{"formula": "Sc5Pd4Au", "sg": "P4/mmm, No. 123", "xc": "PET-OMat-S (machine-learned potential)", "ΔHf [eV/atom]": -0.88}
{"formula": "AuRhO2", "sg": "P63/mmc, No. 194", "case": "(10-10)-oriented surface, 10.6 Å film", "xc": "HSE06 hybrid DFT", "calculated minimum direct band gap [eV]": 1.296}
{"formula": "ScIn2S4", "sg": "Imma, No. 74", "case": "point defect Cu_i^0, 28-atom cell, from the pure elements", "xc": "r2SCAN meta-GGA", "formation enthalpy [eV]": 0.26}
{"formula": "CrTi2ZrN4", "sg": "R3m, No. 160", "case": "(11-20)-oriented surface, 6.1 Å film", "xc": "HSE06 hybrid DFT", "remark": "doubtful: this k-mesh is coarse for a metal", "vacuum work function [eV]": 3.12}